Computed values

Ru<sub>2</sub>Ni<sub>2</sub>Cu (C2/m), -2.4% biaxial strain in the (100) plane
functional: PBEsol
mean atomic volume: 12 Å³/atom

Si2GeSn (Pmm2), -1.6% biaxial strain in the (001) plane
functional: GFN1-xTB (tight binding)
strain energy E<sub>s</sub>: 3.476 meV atom⁻¹
average in-plane normal stress (+ tensile, − compressive): -1.507 GPa

CuSe (P4<sub>2</sub>/mmc)
functional: SevenNet-0 (machine-learned potential)
enthalpy of formation: 0.0 eV per atom
experimental value: CuSe (P63/mmc): formation enthalpy = -39.5 kJ/mol (298 K)

CdZn<sub>3</sub>S<sub>3</sub>Se (P3m1)
functional: PET-OMat-S (machine-learned potential)
remark: without LO-TO splitting
ω<sub>max</sub>(Γ): 322 cm^-1

α-MoGe<sub>2</sub>
functional: MACE-MPA-0 (machine-learned potential)
enthalpy of formation: -0.1 eV per atom

TaC (P6<sub>3</sub>/mmc)
functional: r2SCAN+rVV10
remark: doubtful
Fermi-surface average of v<sub>F</sub>: 6.232 10⁵ m/s

Ba<sub>4</sub>PbSn<sub>5</sub>O<sub>15</sub> (P4/mmm), +2% biaxial strain in the (001) plane
functional: PBE
strain energy E<sub>s</sub>: 9.054 meV atom⁻¹
average in-plane normal stress (+ tensile, − compressive): 5.029 GPa

LuCu2Li (Fm-3m), on the lattice of LuCu2In
functional: PET-OMAD-S (machine-learned potential)
frequency of the lowest Γ-point optical mode (negative values denote imaginary frequencies): 84.17 cm^-1

CoNi<sub>3</sub>Si<sub>8</sub> (C2/m), -1% biaxial strain in the (100) plane
functional: PBEsol
calculated band gap E<sub>g</sub>: 0.0 eV

As<sub>4</sub>P<sub>3</sub>Cl<sub>3</sub> (Pc), +2.25% biaxial strain in the (001) plane
functional: PBE+D3
remark: doubtful
reciprocal of the direction-averaged inverse hole effective mass: 1.483 mₑ

In<sub>3</sub>Ga<sub>2</sub>P<sub>3</sub>As<sub>2</sub> (Imm2)
functional: PBEsol
calculated smallest valence-to-conduction band gap at the same k-point: 0.288 eV

ZrPtGe (F-43m)
functional: PBE
Poisson's ratio (Voigt–Reuss–Hill average): 0.318
longitudinal sound speed in the polycrystalline material: 4.741 km s⁻¹
polycrystalline transverse sound velocity: 2.448 km s⁻¹
Θ<sub>D</sub> (elastic): 301.1 K